Computed values

compound & system & functional & remark & result \\
\hline
elementary step cyclo[C(CH2CH3)CH2CH2CH2CH2CH2]* → cyclo[C(CH2CH3)CH2CH2CH2CH2CH]* + H* on the Mo(110) surface & - & optB88-vdW//rev-vdW-DF2 & not checked against measurements & reaction energy for separately adsorbed reactants and products -0.71 eV \\
elementary step Al(CH3)3* → Al(CH3)2* + CH3* on NiAl(110) with mixed Al/Ni termination & - & RPBE//rev-vdW-DF2 & this method puts whole depositions too far uphill & reaction energy for separately adsorbed reactants and products -0.08 eV \\
hydroxylated monoclinic ZrO2(-111), with 4.5 bridging OH per nm² & reaction O-H* + MoCl5 → O-MoCl4* + HCl at a full inhibitor layer of aniline (bound by aniline + OH* → C6H6N* + H2O; 2.3 per nm²), 1.33 nm² cell & r²SCAN+rVV10 & not checked against measurements & energy of the adsorbed products relative to the separated reactants -1.16 eV \\
otherwise hydrogen-terminated Si(001) 2x1 surface & reaction SbH3(g) → SbH2* + H* (dissociative adsorption) at neighbouring atoms of two dimers in one row (bare Si and bare Si), A = 2.36 nm² per surface cell & rev-vdW-DF2//r²SCAN+rVV10 & not checked against measurements & reaction energy relative to the separated reactants -2.82 eV \\